Task: estimate the DFT (PBEsol) result for KAuCl4 (space group P21/c) (+2.4% uniaxial strain along [010], other dimensions held).
Answer: m_h* (harmonic average over directions) 2.655 m_e, E_strain 0.374 meV/atom and applied uniaxial stress (σ > 0 for tension) 0.307 GPa

Task: estimate the TASK result for ordered MgSe0.125Te0.875 (space group Fmm2) (under biaxial strain of -1.5% in the (100) plane).
Answer: m_h* (harmonic average over directions) 0.603 m_e

Task: estimate the mBJ result for the sodium ytterbium oxide NaYbO2 (space group R-3m) (remark: doubtful).
Answer: m_h* (harmonic average over directions) 3.687 m_e

Q: What does DFT (PBEsol) give for CaAs4 (space group P21/c)?
A: The m_h* (harmonic average over directions) is 0.607 m_e, the shear modulus (VRH average) is 14.79 GPa, the VRH Young's modulus is 39.58 GPa, the Poisson's ratio from the Hill-averaged bulk and shear moduli is 0.338 and the polycrystalline longitudinal sound velocity is 3.781 km/s.

Q: What does DFT (PBEsol) give for LaNaSeSO8 (space group P3m1) (on the lattice of LaAgSeSO8) (remark: doubtful)?
A: The m_h* (harmonic average over directions) is 2.413 m_e.

Q: What does r2SCAN+D3(BJ) give for C10H10O4Se2 (space group P-1)?
A: The m_h* (harmonic average over directions) is 1.387 m_e.

Q: What does MVS give for CsNbS2 (space group P-6m2)?
A: The m_h* (harmonic average over directions) is 0.461 m_e.

Task: estimate the mBJ result for scheelite ZrGeO4 (remark: doubtful).
Answer: m_h* (harmonic average over directions) 1.748 m_e

Q: What does r2SCAN meta-GGA give for Ag2PdF3Br (space group Amm2) (remark: doubtful)?
A: The m_h* (harmonic average over directions) is 1.640 m_e.

Q: What does AM05 give for the lithium zinc scandium oxide LiZn2ScO4 (space group Ama2) (remark: doubtful)?
A: The m_h* (harmonic average over directions) is 3.402 m_e.

Q: What does DFT (PBEsol) give for the barium zirconium titanium oxide Ba3ZrTi2O9 (space group Amm2) (remark: doubtful)?
A: The m_h* (harmonic average over directions) is 1.343 m_e.

Task: estimate the DFT (PBEsol) result for the cesium indium bismuth iodide Cs2InBiI6 (space group R3) (shear strain of +0.75% between the [1-100] and [0001] directions) (remark: doubtful: the cell's symmetry or starting geometry may have kept it from a lower structure).
Answer: m_h* (harmonic average over directions) 0.057 m_e, E_strain 0.062 meV/atom and shear stress τ 0.069 GPa

Q: What does r2SCAN meta-GGA give for MgSnAs2O8 (space group C2/m) (in the MgSnP2O8 lattice) (remark: doubtful)?
A: The m_h* (harmonic average over directions) is 1.699 m_e.

Task: estimate the rVV10 result for face-centered cubic Ar (P = 4.5 GPa) (remark: doubtful).
Answer: m_h* (harmonic average over directions) 1.457 m_e

Q: What does r2SCAN meta-GGA give for vacancy-ordered double perovskite Rb2PtCl6?
A: The m_h* (harmonic average over directions) is 2.770 m_e.

Task: estimate the r2SCAN meta-GGA result for the potassium zinc arsenide KZnAs (space group P6_3/mmc) (in the RbZnAs lattice).
Answer: m_h* (harmonic average over directions) 0.114 m_e

Task: estimate the DFT-LDA result for SrZrF6 (space group Fm-3m) (remark: doubtful).
Answer: m_h* (harmonic average over directions) 5.774 m_e

Q: What does DFT-LDA give for the barium copper titanium sulfide BaCu2TiS4 (space group I222) (P = 3 GPa)?
A: The m_h* (harmonic average over directions) is 0.367 m_e.

Task: estimate the rev-vdW-DF2 result for InSH (space group Pm) (-1% [001] uniaxial strain).
Answer: m_h* (harmonic average over directions) 2.276 m_e, E_strain 0.436 meV/atom and applied uniaxial stress (σ > 0 for tension) -0.527 GPa

Task: estimate the r2SCAN meta-GGA result for Ga4AlBN6 (space group R3).
Answer: m_h* (harmonic average over directions) 0.697 m_e, shear modulus (VRH average) 131.7 GPa, VRH Young's modulus 328.3 GPa, C11 406.9 GPa and C12 141.3 GPa

Q: What does r2SCAN+D3(BJ) give for 3R-Lu2CCl2 (remark: doubtful)?
A: The m_h* (harmonic average over directions) is 0.981 m_e.

Q: What does r2SCAN meta-GGA give for Au2ZnSiSe4 (space group Pmn21) (-3% uniaxial strain along [001], other dimensions held) (remark: doubtful)?
A: The m_h* (harmonic average over directions) is 0.629 m_e.

Task: estimate the rVV10 result for C8H6N2O2Se4 (space group P-1) (under biaxial strain of -0.8% in the (100) plane).
Answer: m_h* (harmonic average over directions) 0.412 m_e, E_strain 0.072 meV/atom and mean biaxial stress (tension positive) -0.073 GPa

Q: What does DFT-LDA give for AgAlSiTe4 (space group I-4) (+0.8% uniaxial strain along [001]) (remark: doubtful)?
A: The m_h* (harmonic average over directions) is 0.286 m_e.